First-principles data

Calculations on the (100) surface of Ca4NiGe3 (C2/m) with RPBE (remark: on (100), next to Ca, Ge and Ni) yield a RPBE energy of N<sub>2</sub> fragments coadsorbed on neighboring sites of -0.22 eV.

Calculations on the (10-10) face of EuTl<sub>3</sub> (P6<sub>3</sub>/mmc) with RPBE (remark: on (10−10), nearest to Eu and Tl) yield a RPBE energy of N<sub>2</sub> fragments coadsorbed on neighboring sites of 1.25 eV.

With RPBE, we obtain for the (010) surface of Mg3MnCo4Ni (Imma) (remark: on the Mn side of (010), next to Co, Mg and Mn) a RPBE energy of N<sub>2</sub> fragments coadsorbed on neighboring sites of -0.01 eV.

With RPBE, we obtain for the (001) surface of Mo5Os4Ir15 (C2/m) (remark: on (001), nearest to Ir) a RPBE energy of N<sub>2</sub> fragments coadsorbed on neighboring sites of 0.67 eV.

With RPBE, we obtain for the (10-1) surface of La6RuBi3Se2 (C2/m) (remark: on (10−1), next to La and Ru) a RPBE energy of N<sub>2</sub> fragments coadsorbed on neighboring sites of -1.61 eV.

With RPBE, we obtain for the (10-14) surface of UHfC2 (R-3m) (remark: on (10−14), next to C, Hf and U) a RPBE energy of N<sub>2</sub> fragments coadsorbed on neighboring sites of -1.67 eV.

Calculations on the (010) face of Lu<sub>3</sub>Y<sub>3</sub>NiCuGe<sub>4</sub> (P2/c) with RPBE (remark: on (010), next to Cu, Ge, Lu and Y) yield a RPBE energy of N<sub>2</sub> fragments coadsorbed on neighboring sites of -1.52 eV.

Calculations on the (001) surface of Ni7AlP (Pmmm) with RPBE (remark: on (001), next to Ni) yield a RPBE energy of N<sub>2</sub> fragments coadsorbed on neighboring sites of 0.34 eV.

With RPBE, we obtain for the (001) face of VMnP (P4/nmm) (remark: on (001), next to P and V) a RPBE energy of N<sub>2</sub> fragments coadsorbed on neighboring sites of 1.10 eV.